Calculated properties

Task: estimate the r2SCAN result for a neutral Cs vacancy in Cs2MgCrH6 in P-3m1 (30-atom cell).
Answer: total magnetic moment per cell 6.999 μB and maximum atom-resolved spin moment 2.383 μB

Task: estimate the LDA result for a sheet of Ca2MnI6.
Answer: VBM depth below vacuum 6.08 eV